| formula | space group | system | theory | remark | result |
|---|---|---|---|---|---|
| Ca2CuO2Br2 | - | V(Br)^× in a sheet, 28-atom simulation cell | PBE+D4 | doubtful | density of states within about 0.4 eV of the Fermi level 0.085 states/eV per atom |
| tetragonal Si2Ge5C | P-42m, no. 111 | - | GFN1-xTB (tight binding) | - | density of states within about 0.4 eV of the Fermi level 0.195 states/eV per atom; shear modulus (Hill average) 37.66 GPa; Young's modulus (Hill average) 98.42 GPa; energy of mixing from Si3Ge5 and Ge5C3 in the P-43m structure 111.1 meV/atom; Poisson's ratio (Hill average) 0.307; Vickers hardness (empirical estimate) 5.687 GPa |
| tetragonal IrCoNiAl3 | P4mm, no. 99 | Ge(Al) (next to 6 Al, 4 Ir and 4 Ni), 8.33% Ge-doped | GGA-PBE | - | density of states within about 0.4 eV of the Fermi level 0.364 states/eV per atom; spin polarisation near the Fermi level 10.10 %; net spin moment of the cell 2.717 μB; largest spin moment on one atom 0.641 μB |
| monoclinic Sn2Si3C4Ge | Cm, no. 8 | B(C) (site 4 of 4), on 1 of 12 sublattice sites | r²SCAN | - | density of states within about 0.4 eV of the Fermi level 0.066 states/eV per atom |
| rock-salt SiC | Fm-3m | Al substituting for Si, 12.5% Al | GFN1-xTB (tight binding) | - | density of states within about 0.4 eV of the Fermi level 0.256 states/eV per atom |
| orthorhombic Fe3PdPt3Ni5 | Pmmm, no. 47 | Cu(Ni) (site 1 of 3), 20% Cu-doped | TPSS | - | density of states within about 0.4 eV of the Fermi level 0.871 states/eV per atom; spin polarisation near the Fermi level -51.18 %; net spin moment of the cell 13.04 μB; largest spin moment on one atom 3.084 μB |
| monoclinic Pt2SSe2Te | Cm, no. 8 | - | r²SCAN | - | density of states within about 0.4 eV of the Fermi level 0.230 states/eV per atom |
| orthorhombic Al2InGaN3As | Amm2, no. 38 | - | DFT-LDA | doubtful: the k-mesh, or the interpolation on it, may be too coarse | density of states within about 0.4 eV of the Fermi level 0.086 states/eV per atom |
| hexagonal La6TiVO12 | P-62m, no. 189 | - | LAK | - | density of states within about 0.4 eV of the Fermi level 0.509 states/eV per atom; spin polarisation near the Fermi level 5.56 %; largest spin moment on one atom 1.780 μB |
| Zr5Al2C3 | C2/m | - | RPBE | - | density of states within about 0.4 eV of the Fermi level 0.340 states/eV per atom |
| trigonal HfZrN2 | P-3m1, no. 164 | V(N)^× (next to 3 Hf and 3 Zr), 32-atom simulation cell | DFT-LDA | - | density of states within about 0.4 eV of the Fermi level 0.296 states/eV per atom |
| monoclinic VMoNi4 | C2/m, no. 12 | - | GGA-PBE | - | density of states within about 0.4 eV of the Fermi level 0.811 states/eV per atom |
| PtSeTe | Cm | Br substituting for Se (site 2 of 3), 1 in 9 | rev-vdW-DF2 | - | density of states within about 0.4 eV of the Fermi level 0.381 states/eV per atom |
| CuInSTe | R3m | Pt substituting for Cu, 1 in 7 | r²SCAN | - | density of states within about 0.4 eV of the Fermi level 0.284 states/eV per atom |
| monoclinic MgHfRe2Fe2 | Pm, no. 6 | - | GGA-PBEsol | - | density of states within about 0.4 eV of the Fermi level 0.906 states/eV per atom; spin polarisation near the Fermi level -4.19 %; largest spin moment on one atom 1.188 μB |
| monoclinic TaSnSe4 | P2/m, no. 10 | Sn(i)^×, 24-atom simulation cell | r2SCAN+rVV10 | - | density of states within about 0.4 eV of the Fermi level 0.321 states/eV per atom |
| rhombohedral Zr6C2PN | R3, no. 146 | - | GGA-PBE | - | density of states within about 0.4 eV of the Fermi level 0.622 states/eV per atom; energy of mixing from Zr3CN and Zr3CP in the R3c structure 14.36 meV/atom |
| L21 TiCo2Sn | - | Sn(Co)^×, 32-atom simulation cell | GGA-PBEsol | - | density of states within about 0.4 eV of the Fermi level 0.631 states/eV per atom; spin polarisation near the Fermi level -13.65 %; net spin moment of the cell 14.26 μB; largest spin moment on one atom 1.004 μB |
| perovskite CaNiH3 | - | Mg(Ca), on 1 of 8 sublattice sites | GGA-PBE | doubtful | density of states within about 0.4 eV of the Fermi level 0.175 states/eV per atom |
| tetragonal Hf2Au | I4/mmm, no. 139 | V(Au)^×, 27-atom simulation cell, -0.75% equibiaxial strain parallel to (001) | GGA-PBE | - | density of states within about 0.4 eV of the Fermi level 0.525 states/eV per atom |
| Ru7Rh3 | P-6m2 | Pt substituting for Rh (next to 12 Rh), 16.7% Pt | GGA-PBE | - | density of states within about 0.4 eV of the Fermi level 1.005 states/eV per atom |
| θ-Al2Cu | - | Cu(Al)^×, 24-atom simulation cell | PBE+D4 | - | density of states within about 0.4 eV of the Fermi level 0.368 states/eV per atom |
| cubic Li3Pb | Fm-3m, no. 225 | - | LAK | - | density of states within about 0.4 eV of the Fermi level 0.281 states/eV per atom |
| monoclinic Si3C2Ge | P2_1, no. 4 | As(C) (site 1 of 2), on 1 of 8 sublattice sites | rSCAN | - | density of states within about 0.4 eV of the Fermi level 0.133 states/eV per atom |